DFT (LDA) gives the tantalum zirconium titanium nitride TaZrTi$_2$N$_4$ in C2/m a density of states within about 0.2 eV of the Fermi level of 0.407 states/eV per atom.
DFT-r2SCAN gives W3Re in Immm (+0.8% uniaxial strain along [010]) a density of states within about 0.2 eV of the Fermi level of 0.586 states/eV per atom, a mean Fermi velocity of 6.460 10⁵ m/s, an energy relative to the unstrained cell of 1.331 meV/atom and a uniaxial stress, positive in tension of 3.422 GPa.
DFT-PBEsol gives IrAl$_3$ intermetallic in P6$_3$/mmc a density of states within about 0.2 eV of the Fermi level of 0.240 states/eV per atom.
DFT-PBEsol gives NaSr$_2$SiCl in P4mm a density of states within about 0.2 eV of the Fermi level of 0.296 states/eV per atom.
DFT-r2SCAN gives ZrTiSi4 in F222 (+1.6% biaxial strain in the (010) plane, other dimensions held) a density of states within about 0.2 eV of the Fermi level of 0.339 states/eV per atom, an energy relative to the unstrained cell of 9.808 meV/atom and a mean in-plane stress, positive in tension of 6.258 GPa.
DFT-PBEsol predicts that InGaAsBi in Pmm2 (on the lattice of InGaAsSb) (remark: doubtful) has a density of states within about 0.2 eV of the Fermi level of 0.059 states/eV per atom.
PW91 predicts that TiFe intermetallic in Pm$\bar{3}$m (remark: doubtful) has a density of states within about 0.2 eV of the Fermi level of 0.307 states/eV per atom.
DFT-PBEsol gives MnVSb2Br2 in Pm (on the lattice of MnVAs2Br2) a density of states within about 0.2 eV of the Fermi level of 0.763 states/eV per atom, a spin polarisation near the Fermi level of -44.54 % and a largest spin moment on one atom of 1.702 μB.